crystal	case	theory	remark	7th highest guest harmonic frequency in the frozen-host approximation [cm-1]	8th highest guest harmonic frequency in the frozen-host approximation [cm-1]
amorphous-phase SiO2	one H2O molecule, at the TS, bottleneck of one cell, ring = 11 Si + 11 O, d(bottleneck center–nearest atom) = 2.18 Å in the unperturbed host, guest–host d_min = 1.71 Å for H···O	r2SCAN+rVV10	a learned potential made the glass; a lower path may be missing; the top is approximate, as no saddle converged	240	120